Calculated properties

formula, space group, system, method, result
monoclinic Cl1 F7 Ti2, C2/c, -, r2SCAN, calculated E_gap 3.66 eV
trigonal cadmium metaarsenate, P-31m, "gap: G0W0, wavelength: 589, thickness: 500", r2SCAN+rVV10, calculated Kane parameter Ep for the transition across the lowest direct bandgap 0.86 eV
hexagonal Co1 P1 Tb1(10-13), P6_3/mmc, without spin polarization, r2SCAN, surface energy σ 1.59 J/m²
hexagonal As1 Nb3 S6, P6_3/mcm, -, r2SCAN, enthalpy of formation -1.04 eV atom⁻¹
tetragonal As3 Cs1 Zn4, P4/mmm, -, r2SCAN+rVV10, calculated smallest direct gap 0.21 eV
trigonal As2 Mn1 O6(0001), P-31m, -, r2SCAN+U, surface energy σ 0.96 J/m²
monoclinic Pd1 Ru1 Sb1 Te3, P2_1, -, r2SCAN+rVV10, enthalpy of formation -0.34 eV atom⁻¹
cubic tin(IV) sulfide(111), Fd-3m, -, r2SCAN+rVV10, surface energy σ 0.52 J/m²